First-principles data

HSE06 predicts that a substitutional antimony impurity at the tin site in Ca5Sn2As6 in Pbam, #55 has a transition level above valence band (+1/0) of 0.63 eV and a transition level below conduction band (+1/0) of 0.17 eV.
r²SCAN with HSE06 band edges gives S on N's site in MoN2 in P63/mmc (in equilibrium with the phases into which the crystal would decompose) a formation energy with Fermi level at valence band top (charge +1) of 2.37 eV and a formation energy with Fermi level at valence band top (charge 0) of 3.89 eV.
r²SCAN+rVV10 predicts that a neutral vacancy on the selenium sublattice in 1T-CrSe2 (Se-rich) has a unrelaxed formation energy of 1.86 eV and a change of net moment of 0.2 μB.
DD-RSH-CAM gives a substitutional sulfur impurity at the oxygen site in brookite (TiO2) (Wyck. 8c, x/a = 0.18, y/b = 0.51, z/c = 0.35) (remark: further charges may be stable) a transition level above valence band (+4/0) of 3.05 eV and a transition level below conduction band (+4/0) of 1.63 eV.